Computed values

hexagonal ordered Sn0.75Si0.25C (space group P-6m2)
functional: DFT-LDA
calculated band gap: 0.00 eV

tetragonal Ba2TaO4 (space group I4/mmm), +1.6% uniaxial strain along [001]
functional: HSE12s
density of states within about 0.2 eV of the Fermi level: 0.255 states/eV per atom
energy relative to the unstrained cell: 2.139 meV/atom
uniaxial stress, positive in tension: 2.721 GPa

tetragonal Ni3Mg (space group I4/mmm), on the lattice of Pd3Mg
functional: r2SCAN meta-GGA
remark: doubtful: the average over energy may be far from the value at the Fermi level itself, and can even change the other way
density of states within about 0.2 eV of the Fermi level: 0.963 states/eV per atom

AgSbF6 (space group Fm-3m)
functional: DFT (PBEsol)
mean electron effective mass: 0.57 electron masses

monoclinic TaAlSi (space group P2_1/m), +1.5% biaxial strain in the (010) plane, other dimensions held
functional: BEEF-vdW
calculated band gap: 0.00 eV

tetragonal Cs2InF5 (space group P4/mmm)
functional: GAM
shear modulus (Hill average): 9.30 GPa
Young's modulus (Hill average): 23.93 GPa
elastic constant C11: 29.54 GPa
elastic constant C12: 3.74 GPa
elastic constant C13: 11.35 GPa

rhombohedral SmAlH6 (space group R-3m)
functional: DFT (PBEsol)
formation energy: -0.30 eV per atom

monoclinic BaSrIn4O8 (space group Pm)
functional: DFT (PBEsol)
volume: 15.2 Å³ per atom